Calculated properties

Within B2GP-PLYP-D3(BJ)//ωB97X-D3(BJ), the gas-phase dissociative electron attachment e⁻ + MoCp2Br2 → MoCpBr2 + Cp⁻ (remark: not checked against measurements) is found to have an E_th (thermochemical, 0 K) of 1.42 eV. gaseous WCl3Br (name: bromotrichlorotungsten) was studied in B2GP-PLYP-D3(BJ)//ωB97X-D3(BJ) (remark: not checked against measurements), where its vertical ionization potential equals 8.05 eV, its adiabatic ionization energy equals 7.87 eV, its electron affinity (vertical) equals 1.51 eV, its adiabatic electron affinity (AEA) equals 2.12 eV and its VDE of the anion equals 2.72 eV. Within RPBE on r²SCAN+rVV10 geometries, single Sn atom on S-deficient freestanding monolayer 1H-MoS2, two neighbouring S atoms removed from the top surface (remark: not checked against measurements; assumes that the spin changes freely) is found to have an energy barrier for penetration through the sheet from above, measured from the landing site of 5.05 eV and an energy barrier for penetration through the sheet from below, measured from the landing site of 3.82 eV. Within PBE0-D3(BJ), gaseous MoCl4(thf)2 (thf: tetrahydrofuran) is found to have a relative energy of the broken-symmetry singlet (triplet = 0) of 28.6 kJ/mol. CH3C(CH2)CH3(ads) → CH3C(CH)CH3(ads) + H(ads) on the Rh(111) surface was studied in harmonic transition-state theory on rev-vdW-DF2 (remark: this method missed its lab check on barriers), where its log10 k_fwd (s⁻¹) at 200 °C equals 9.8, its log10 k_fwd (s⁻¹) at 300 °C equals 10.4, its log10 k_fwd (s⁻¹) at 400 °C equals 10.8, its log10 of the reverse rate constant in s⁻¹ at 300 °C, per site at unit coverages equals 8.2 and its log10 of the probability of reaction per surface impingement from the gas at 300 °C equals 0.0. Within ωB97M-V//ωB97X-D3(BJ), dissociative electron attachment to gas-phase GeClBr2 yielding GeClBr⁻ + Br (remark: not checked against measurements) is found to have an E_th (thermochemical, 0 K) of -0.20 eV. Within r²SCAN+rVV10//rev-vdW-DF2, the reaction CF3CCHC(CF3)O* → CF3CCHC(CF2)O* + F* on Al-terminated θ-CuAl2(001) (remark: not checked against measurements; the surface itself rearranges) is found to have an energy change of the surface reaction, each species adsorbed on its own of -1.88 eV. Within rev-vdW-DF2, the reaction AlH2F* → AlH2* + F* on W(110) is found to have a d_TS(Al-F), breaking bond of 3.17 Å, a TS imaginary mode frequency with a frozen slab (absolute value) of 75 cm^-1, a net Bader charge of the adsorbate at the transition state of -0.40 e and a change in forward activation energy on including zero-point energy of -0.03 eV. gaseous Zn(OEt) (name: ethoxozinc) was studied in r²SCAN-D4//ωB97X-D3(BJ) (remark: not checked against measurements; the ion is at best metastable), where its adiabatic ionization energy equals 8.23 eV. Within LAK, interstitial N in an amorphous SiO2 stack with W(110) electrodes on both sides and 1.8 extra O per nm² (1.3 Å from the electrode's outer plane at interface 1, 8.8×10¹³ per cm²) (remark: one site in one model; only its sign was checked against measurements) is found to have a change in the barrier to electrons at the gate electrode (positive when the effective work function goes up) of 0.15 eV. Within r²SCAN ΔSCF, Nb_Sn–v_Sn in tetragonal rutile tin dioxide (charge -3, atom: O with 1 Nb at 1.82 Å and 1 Sn at 2.00 Å, 1.8 Å from the defect) (remark: such values missed their lab check) is found to have a ΔE_B(O 1s) relative to the perfect crystal of -1.46 eV, an initial-state O 1s binding-energy shift with respect to the pristine crystal of -1.22 eV and a screening contribution to the O 1s binding-energy shift with respect to the pristine crystal of -0.24 eV. Within HSE06 on r²SCAN+rVV10 geometries, polar orthorhombic (Pca21) HfO2 with Lu on 6.25% of the cation sites and compensating vacancies on 1.56% of the O sites (stress-free, one quasi-random Hf30Lu2O63 cell, uniform polarization reversal through the tetragonal structure) (remark: the tetragonal structure is distorted) is found to have a computed band-gap energy (at the transition state) of 5.60 eV. An O atom (bonded to 1 In, 1 Ga and 2 Zn; 3.80 Å from the defect) at an O vacancy (charge 0; the missing O was bonded to 1 In, 1 Ga and 2 Zn; nearest metals Zn at 1.8 Å, Ga at 1.9 Å, In at 2.0 Å, Zn at 2.5 Å and Zn at 3.7 Å) in amorphous InGaZnO4 cooled from the melt at 270 K/ps was studied in DFT-r2SCAN (remark: such values missed their lab check; a learned potential made the glass), where its ¹⁷O QCC (C_Q) equals -2.32 MHz and its electric field gradient asymmetry parameter equals 0.73. The reaction O-H* + SiMe2(nBu)(NMe2) → O-SiMe2(nBu)* + HNMe2 (SiMe2(nBu)(NMe2) = butyl(dimethylamino)dimethylsilane) on a-Al2O3 with a surface OH coverage of 7.2 per nm² (2.22 nm² cell) was studied in r²SCAN+rVV10 (remark: one patch of a glass that a learned potential made; the slab has a lower form), where its H–N separation at the saddle point for the bond that forms equals 1.03 Å, its Si–O separation at the saddle point for the bond that forms equals 1.84 Å, its O–H separation at the saddle point for the bond that breaks equals 2.31 Å, its Si–N separation at the saddle point for the bond that breaks equals 2.16 Å, its lower bound on the imaginary frequency of the transition state equals 55 cm^-1 and its ZPE correction to E_TS (reference: separated reactants) equals 0.17 eV. gaseous CH3SCH2 was studied in ωB97M-V//ωB97X-D3(BJ) (remark: not checked against measurements), where its adiabatic electron affinity (rearranged anion) equals 2.24 eV. Within DFT-HSE06, Sn on Si's site next to interstitial C in diamond cubic Si [Fd-3m] (in its lowest form at each charge) is found to have a ΔV_rel (q = +1, E_F = E_V) of 20.4 Å³, a relaxation volume ΔV_rel of the +1 charge state, Fermi energy at the conduction band edge of 17.6 Å³, a biaxial strain coefficient of the defect formation energy ((001) plane, tensile positive), lowest value over all orientations, charge state +1, Fermi energy at the valence-band edge of -234 meV/%, a (dE_f/dε_∥)_max over orientations, (001) biaxial strain, tension positive, q = +1, E_F = E_VBM of -2 meV/%, a strain derivative of the defect formation energy for uniaxial stress along [110] (tensile strain positive), charge state +1, E_F at the VBM, minimum over defect orientations of -145 meV/% and a strain coefficient of the formation energy (tension positive) for uniaxial loading along [110] with free lateral relaxation, most positive over orientations, charge +1, Fermi level at E_V of 60 meV/%. Within transition-state theory on rev-vdW-DF2//r²SCAN+rVV10 (no better than guessing on published processes), the initial uptake of RuO4 after the inhibitor trimethoxy(propyl)silane (100 Pa; a full layer wherever it stays) on bare TiN(100) vs. a-SiO2, σ(OH) = 4.1 nm⁻² (precursor at 10 Pa) (remark: this method missed its lab check on sticking probabilities; first steps on ideal surfaces, not a film's selectivity; one patch of a glass that a learned potential made; the limits are for a further step that takes 1 s or no time; the slab has a lower form; this approach missed its lab check on selectivity; uptake on TiN(100) may be too high) is found to have a lower bound of log10 of the TiN(100)-to-SiO2 uptake-rate ratio at 150 °C of 12.2, a lower bound of log10 of the TiN(100)-to-SiO2 uptake-rate ratio at 250 °C of 10.7, a lower bound of log10 of the TiN(100)-to-SiO2 uptake-rate ratio at 350 °C of 9.6, an upper bound of the log10 uptake-rate ratio of TiN(100) to SiO2 at 150 °C of 24.7, an upper bound of the log10 uptake-rate ratio of TiN(100) to SiO2 at 250 °C of 23.1 and an upper bound of the log10 uptake-rate ratio of TiN(100) to SiO2 at 350 °C of 21.9. Ge_Si–v_O in quartz (silica) [P3_221] (charge +1, spin 1/2, about C1 symmetry, nucleus: O with 1 Si at 1.61 Å and 1 Ge at 1.75 Å, 1.75 Å from the atom with the most spin, the 3rd highest in isotropic coupling's size of 3 such) was studied in r²SCAN on HSE06 geometries (remark: this charge is never the stable one; in a test radical the isotropic part was over 25% off the all-electron value), where its isotropic ¹⁷O hyperfine constant A_iso equals -45.6 MHz and its uniaxial hyperfine constant b of the oxygen-17 nucleus (A∥ = a + 2b) equals -22.8 MHz. GaN in the NaCl (B1) structure containing 8.33% calcium and 8.33% germanium on the metal sites (stress-free, one quasi-random Ga40Ca4Ge4N48 cell) was studied in DFT-r2SCAN (remark: not checked against measurements), where its unit-cell edge length a equals 4.281 Å. A C_N center in aluminum nitride (AlN) (net spin 1 μB at charge 0 and 0 μB at charge -1) was studied in DFT-HSE06 (remark: this level is far from its measurements; such energies were too low in their lab check), where its vertical emission energy for radiative electron capture at charge state 0 equals 3.11 eV, its vertical photoionization energy for electron emission from charge state -1 equals 4.67 eV, its vertical transition energy for radiative hole capture, initial charge state -1 equals 0.93 eV and its vertical absorption energy for exciting a valence band electron to the defect at charge 0 equals 2.49 eV. the second transition state in the aqueous cleavage of the Si-O bond of Si(OH)3-OB(OH)3⁻ (a cluster model of borosilicate glass) by HF2⁻ (3 further explicit waters, etchant at 1 mol/L, associative path; at this point: Si-O breaks and 2 H transfers) was studied in B3LYP-D4/C-PCM (remark: continuum solvation is poor at so high a charge), where its length of the Si–O bond to the leaving group equals 1.872 Å and its abs(ν_imag) equals 926 cm^-1. a parallel bilayer of MoSe2 in AbA BcB stacking (under a vertical pressure of 1 GPa, sites lettered from the bottom, anions in capitals) was studied in DFT (LDA) (remark: not checked against measurements), where its valence-band maximum (VBM) vs. vacuum above the slab equals -5.243 eV and its vacuum-aligned CBM (top-side vacuum reference) equals -4.241 eV. Within ωB97X-D3(BJ), gaseous TiCl4(OH2) (name: aquatetrachlorotitanium) is found to have a minimum center–ligand bond length r(Ti–Cl) of 2.171 Å, a largest Ti–Cl separation between centre and ligand of 2.211 Å, a Ti–O distance of 2.296 Å, a minimum bond angle θ(Cl–Ti–Cl) of 97 degrees, a largest angle subtended at Ti by two Cl atoms of 122 degrees and a smallest Cl–Ti–O bond angle of 80 degrees. a vacuum-separated Hf0.5Zr0.5O2 (-111) slab containing 6 cation layers and constructed from the monoclinic structure (space group P21/c) (Hf and Zr in alternate planes, bare, doped with 1 La for Hf and 1 interstitial H per 44 Å² cell, dopants in the second cation layer) was studied in r²SCAN+rVV10 (remark: this method missed its lab check), where its ΔE_seg referenced to the film's central layers (negative if exothermic) equals 0.012 eV per La. Within transition-state theory on rev-vdW-DF2//r²SCAN+rVV10, the reaction Mo-[C3H7Si]* + MoCl5 → Mo-MoCl4* + [C3H7Si]Cl at a full inhibitor layer of trichloro(propyl)silane (bound by Si(nPr)Cl3 → SiC3H7* + 3 Cl*; 2.0 per nm²) on Mo(110) (clean surface) (1.54 nm² cell, gas at 10 Pa) (remark: not checked against measurements; a higher saddle may lie on the way; from a constrained structure, not a true saddle; with estimated vibrations) is found to have an activation energy for reaction out of the adsorbed state from the Arrhenius equation at 400 °C of 1.11 eV, a log10 of the first-order rate constant for reaction of the adsorbed species, in s⁻¹, at 400 °C of 4.9 and a log10 of the forward turnover frequency in s⁻¹ at 400 °C, neglecting the reverse reaction of 2.8. Within optB88-vdW//rev-vdW-DF2, C2H2* on tetragonal MoSi2(110) (Mo/Si termination) (remark: the same calculation in rev-vdW-DF2 missed its lab check on binding energies) is found to have a harmonic-oscillator adsorption free energy at 10 Pa, 200 °C of -1.72 eV, a harmonic-oscillator adsorption free energy at 10 Pa, 300 °C of -1.46 eV and a harmonic-oscillator adsorption free energy at 10 Pa, 400 °C of -1.19 eV. N_O–Zn_In in bixbyite indium(III) oxide [Ia-3] (charge +1, C1 symmetry) was studied in RPBE at r²SCAN's lattice, where its N–O bond length at the defect equals 1.398 Å. An O atom (bonded to 4 In; 3.05 Å from the defect) at interstitial H (charge -1; as H on metal; nearest metals In at 1.8 Å, In at 2.1 Å, Zn at 2.6 Å, Ga at 3.1 Å and In at 3.2 Å) in a-InGaZnO (In:Ga:Zn = 3:1:2) was studied in HSE06 on r²SCAN geometries (remark: such values missed their lab check; a learned potential made the glass; usually not the lowest form at this charge), where its ¹⁷O QCC (C_Q) equals -1.88 MHz. Bis(ethylcyclopentadienyl)ruthenium adsorbed on a full inhibitor layer of 1,2,4-triazole (bound by triazole + NH2* → C2H2N3* + NH3; 3.4 per nm²) on amorphous Si3N4 with 4.3 NH2 and 4.3 NH per nm² (1.16 nm² cell) was studied in HSE06-D3(BJ)//r²SCAN+rVV10 (remark: not checked against measurements; one patch of a glass that a learned potential made; the slab has a lower form), where its molecular ΔE_ads (negative for binding) equals -0.95 eV. Within PBE0-D3(BJ)//ωB97X-D3(BJ), gas-phase CO⁺ formation via e⁻ + FeH(CO)2 → FeH(CO) + CO⁺ + 2e⁻ (remark: not checked against measurements; a ground state's spin is unsure) is found to have an E_th (thermochemical, 0 K) of 14.75 eV. A Cl atom (in Cl3Hf; bonded to Hf) of the adsorbed product of the step HfCl4 → HfCl3* + Cl* on ZnO(10-10) (wurtzite, clean surface) (coverage 0.75 per nm²) was studied in r²SCAN ΔSCF on r²SCAN+rVV10 geometries (remark: its lab check passed, but had no case like this; the product may have lower forms), where its Cl 2p3/2 binding energy (referenced to the vacuum level of the adsorbate-free surface, calibrated to one measured line) equals 204.79 eV. (La, F)-codoped Pbcn HfO2 with 6.25% of the cations replaced by La and 3.12% of the anions by F (stress-free, one quasi-random Hf30La2O62F2 cell) was studied in DFT-r2SCAN (remark: not checked against measurements), where its smallest pseudocubic lattice constant equals 4.967 Å, its median of the three pseudocubic lattice parameters equals 5.248 Å and its longest pseudocubic lattice constant equals 5.760 Å.